First-principles data

With r²SCAN, we obtain for Zn at the Al position (site 3 of 3) in rhombohedral intermetallic Cu4Al3 (space group R3m, No. 160) (doped with 8.33% zinc) a density of states within about 0.4 eV of the Fermi energy of 0.276 states/eV per atom.
Calculations on SiSe2 (space group P21/c) with r2SCAN+D3(BJ) yield a cell parameter a of 6.308 Å, a length of lattice vector b of 16.98 Å, a lattice parameter c of 6.172 Å and a β angle of the conventional unit cell of 100.7 °.
With GGA-PBEsol, we obtain for the (11-20) trigonal intermetallic Fe3Co5 surface (space group P3m1, No. 156) (film thickness 4.9 Å) (remark: doubtful: the cells may differ in a second way, such as a distortion that only some of them made, so their differences needn't come from the stated change) a magnetic moment per atom of 2.1 μ_B/atom.
Calculations on the (10-10) hexagonal intermetallic Ca3Mg3In2Ga surface (space group P-62m, No. 189) (film thickness 13.7 Å) with HSE (remark: doubtful) yield an electron work function of 3.2 eV.
Calculations on Al at the B position in tetragonal Sc2Rh5B2Si (space group P4/mbm, No. 127) (substitution level 1/8) with GGA-PBEsol yield a density of states within about 0.4 eV of the Fermi energy of 0.284 states/eV per atom.
Calculations on a neutral Sb-on-Pd antisite defect in tetragonal magnesium platinum palladium antimonide (MgPt4PdSb) (space group P4/mmm, No. 123) (vs. pure elements, 28 atoms/cell) with HSE (remark: doubtful: it includes the strain energy of another functional's geometry) yield a defect formation enthalpy ΔH_f of 0.3 eV.
Calculations on N at the O position (next to 2 Ta) in tetragonal strontium tantalum niobium oxide (Sr2TaNb4O9) (space group P4/mmm, No. 123) (substitution level 1/18) with r2SCAN+D3(BJ) yield a density of states within about 0.4 eV of the Fermi energy of 0.164 states/eV per atom.
Calculations on the (100) facet of monoclinic zirconium chromium nitride (Zr3Cr2N5) (space group C2/m, No. 12) (film thickness 17.5 Å) with r²SCAN yield an electron work function of 4.2 eV.
Calculations on a neutral H interstitial defect in tetragonal lanthanum zinc silicide (LaZnSi) (space group I41md, No. 109) (vs. pure elements, 30 atoms/cell) with BEEF-vdW (remark: doubtful: it includes the strain energy of another functional's geometry) yield a defect formation enthalpy ΔH_f of -0.6 eV.
With GGA-PBEsol, we obtain for InSb3Se6 (space group P21/m) a ΔE_f of -0.3 eV per atom.
Calculations on tetragonal intermetallic HfZrGa2 (space group I-4m2, No. 119) with GGA-PBEsol yield a bulk elastic modulus of 129 GPa.
Calculations on Ag at the Ta position in cubic intermetallic TaCr2 (space group Fd-3m, No. 227) (substitution level 1/8) with r²SCAN yield a cell parameter a of 6.881 Å, a mean distance between the dopant and its 16 nearest neighbours of 2.873 Å and a change in average atomic volume of -0.530 %.
With PBEsol+D3, we obtain for rhombohedral H6SeSBr2 (space group R3m, No. 160) (remark: doubtful: it relaxed to a cell whose proportions differ from the given one's by over 8%) a ΔE_f of -0.5 eV per atom.
Calculations on δ-TiH2 (space group Fm-3m) with r²SCAN yield a cell parameter a of 4.409 Å, a crystallographic density D_x of 3.865 g/cm3, an average nearest-neighbor distance of 1.909 Å and a smallest interatomic separation of 1.909 Å. Measurements on it find a = 4.454 Å (CaF2 type) and a density of 3.752 g/cm³ (fcc).
Calculations on CuSbSeTe (space group C2/m) with rev-vdW-DF2 yield a cell parameter a of 7.225 Å, a length of lattice vector b of 4.178 Å, a lattice parameter c of 13.94 Å, a crystallographic density D_x of 6.281 g/cm3, an average nearest-neighbor distance of 2.706 Å and a Se–neighbour distance averaged over the 3 closest atoms of 2.809 Å.
Calculations on a neutral Si-site vacancy (site 6 of 6) in monoclinic Sn2Si6C5Ge3 (space group Pm, No. 6) (vs. pure elements, 32 atoms/cell) with MACE-MPA-0 (machine-learned potential) yield a defect formation enthalpy ΔH_f of 0.6 eV.